{"formula": "CuCoP2O7", "sg": "P1, no. 1", "xc": "r2SCAN+U and HSE06", "highest polar longitudinal frequency [cm-1]": 1237}
{"formula": "In2SbAs", "sg": "I-42d, no. 122", "xc": "r2SCAN+rVV10", "rms displacement along one axis at 0 K (In) [Å]": 0.043, "rms displacement along one axis at 0 K (Sb) [Å]": 0.040, "rms displacement along one axis at 0 K (As) [Å]": 0.043}
{"formula": "Y3SbO7", "sg": "P-1, no. 2", "case": "at 600 K", "xc": "DFT (r2SCAN)", "lattice thermal conductivity (a) [W/(m K)]": 2.6, "lattice thermal conductivity (b) [W/(m K)]": 2.2, "lattice thermal conductivity (c) [W/(m K)]": 2.7}
{"formula": "Y2CSe", "sg": "R3m, no. 160", "case": "at 600 K", "xc": "DFT (r2SCAN)", "lattice thermal conductivity (a) [W/(m K)]": 4.7, "lattice thermal conductivity (b) [W/(m K)]": 4.7, "lattice thermal conductivity (c) [W/(m K)]": 3.9}
{"formula": "boron carbide (B13C2)", "xc": "DFT (r2SCAN)", "plasma energy [eV]": 3.2, "root mean square Fermi speed [×10⁶ m/s]": 0.38, "states of both spins at Fermi level [per eV per atom]": 0.20, "electron phonon coupling lambda": 0.78, "transport electron phonon coupling": 0.79, "phonon energy below which half of the transport coupling lies [meV]": 76}
{"formula": "Li3AlF6", "sg": "Pna21", "xc": "DFT (r2SCAN)", "remark": "signs depend on the cell's orientation", "Pockels coefficient (r23) [pm/V]": -0.23, "Pockels coefficient (r42) [pm/V]": -0.17, "Pockels coefficient (r33) [pm/V]": -0.06, "Pockels coefficient (r13) [pm/V]": -0.04, "Pockels coefficient (r51) [pm/V]": 0.03}
{"formula": "NiPd3Si4", "sg": "P2_1/m, no. 11", "case": "at 300 K", "xc": "DFT (r2SCAN)", "remark": "metallic, and in good metals electrons carry most of the heat; the lattice part leaves out scattering by electrons, so may be too high", "electronic thermal conductivity by Wiedemann Franz at 300 K [W/(m K)]": 44, "lattice thermal conductivity (a) [W/(m K)]": 5.5, "lattice thermal conductivity (b) [W/(m K)]": 4.5, "lattice thermal conductivity (c) [W/(m K)]": 4.5}
{"formula": "Cd3Te2S", "sg": "P3m1, no. 156", "case": "at 300 K", "xc": "r2SCAN+rVV10", "frequency below which heat is carried (50%) [cm-1]": 24, "frequency below which heat is carried (90%) [cm-1]": 63}